First-principles data

crystal & symmetry & system & theory & result \\
\hline
NiB & C2/c & neutral B-on-Ni antisite, 32-atom cell, B-rich & DFT-PBEsol & formation energy 1.60 eV \\
TaWN(10-10) & No. 157 & slab thickness = 18.0 Å & DFT-r2SCAN & density of states within about 0.2 eV of the Fermi level 0.505 states/eV per atom \\
Mo4S2Se5Te & No. 6 & - & r²SCAN+D3(BJ) & lattice constant a 5.701 Å; lattice constant b 3.295 Å; lattice constant c 13.08 Å \\
MoSi2-type Au2Al & - & - & HSEsol & density of states within about 0.4 eV of the Fermi level 0.201 states/eV per atom \\
BeHg3Te4 & No. 215 & - & DFT-HSE06 & calculated widest gap near the Fermi level 0.844 eV; calculated gap between filled and empty levels 0.844 eV \\
LaSeO3F & No. 11 & - & SevenNet-0 (machine-learned potential) & formation energy -2.44 eV per atom \\
LiSr2AgO4 & P4/mmm & neutral Sr vacancy, 32-atom cell, from the pure elements & DFT-r2SCAN & formation energy 9.19 eV \\
IrZnGa & No. 189 & - & DFT-r2SCAN & formation energy -0.33 eV per atom \\